First-principles data

DFT (PBEsol) gives the BaAgAs (11-20) surface (P63/mmc) (6.8 Å film) a surface energy γ of 0.9 J m⁻².

r2SCAN meta-GGA predicts that the HfNbAl6 (0 1 0) surface (C2/m) (3.9 Å film) (remark: doubtful: it includes the strain energy of another functional's geometry) has a surface energy γ of 2.0 J m⁻².

PW91 predicts that the wurtzite InN (11-20) surface (P63mc) (7.1 Å film) (remark: doubtful: it includes the strain energy of another functional's geometry) has a surface energy γ of 1.4 J m⁻².

LDA (VWN) gives the 4H-Ag (0001) surface (7.1 Å film) (remark: doubtful: it includes the strain energy of another functional's geometry) a surface energy γ of 1.1 J m⁻². When Ag (Fm-3m) is measured, the mean surface energy is 1.13 J/m² (solid-vapor interface).